Computed values

We ran DFT-r2SCAN on Sr₂TmReO₆ (Fm3̄m) and found that its lightness (L*) is 39, its a* is -1, its CIE 1976 b* coordinate is -7 and its C* is 7.
When Sr3Fe2RhO9 (P4/mmm) is calculated with r2SCAN+U, the lightness (L*) is 60, the a* is 9, the CIE 1976 b* coordinate is 7 and the C* is 11.
When Ca4CuGa3 (Pmm2) is calculated with DFT-r2SCAN, the lightness (L*) is 79, the a* is 4, the CIE 1976 b* coordinate is 5 and the C* is 6.
When TiPd2Au (P4/mmm) is calculated with DFT-r2SCAN, the lightness (L*) is 78, the a* is 6, the CIE 1976 b* coordinate is -5 and the C* is 8.
When Tm₃Mg₂Al₂ (Cmmm) is calculated with DFT-r2SCAN, the lightness (L*) is 79, the a* is -1, the CIE 1976 b* coordinate is 1 and the C* is 2.
We ran r2SCAN+rVV10 on BaSnAsO (P6₃mc) and found that its lightness (L*) is 63, its a* is -5, its CIE 1976 b* coordinate is 4 and its C* is 6.
When CaZrBi (I4/mmm) is calculated with r2SCAN+rVV10, the lightness (L*) is 65, the a* is 1, the CIE 1976 b* coordinate is -5 and the C* is 5.
We ran DFT-r2SCAN on pyrochlore ruthenate Eu₂Ru₂O₇ and found that its lightness (L*) is 55, its a* is 6, its CIE 1976 b* coordinate is -3 and its C* is 7.
We ran DFT-r2SCAN on MoSb₂Se (P2₁/c) and found that its lightness (L*) is 75, its a* is -2, its CIE 1976 b* coordinate is 1 and its C* is 2.
We ran DFT-r2SCAN on SrMg₁₁Au (C2/m) and found that its lightness (L*) is 92, its a* is 0.00, its CIE 1976 b* coordinate is 0.00 and its C* is 0.00.
We ran DFT-r2SCAN on orthorhombic Ni₃Sb and found that its lightness (L*) is 76, its a* is 1, its CIE 1976 b* coordinate is 12 and its C* is 12.
When MgPtTe₂ (Immm) is calculated with r2SCAN+rVV10, the lightness (L*) is 73, the a* is -1, the CIE 1976 b* coordinate is 5 and the C* is 5.
When LaRu₂AsN (Cmcm) is calculated with DFT-r2SCAN, the lightness (L*) is 78, the a* is 0.00, the CIE 1976 b* coordinate is 4 and the C* is 4.
When Mg₅Pd₆Au (Immm) is calculated with DFT-r2SCAN, the lightness (L*) is 82, the a* is 1, the CIE 1976 b* coordinate is 4 and the C* is 5.
We ran DFT-r2SCAN on LiPt₂CdH (P4/mmm) and found that its lightness (L*) is 75, its a* is -2, its CIE 1976 b* coordinate is 0.00 and its C* is 2.
We ran DFT-r2SCAN on MgAg₂In (P6₃/mmc) and found that its lightness (L*) is 84, its a* is 0.00, its CIE 1976 b* coordinate is -3 and its C* is 3.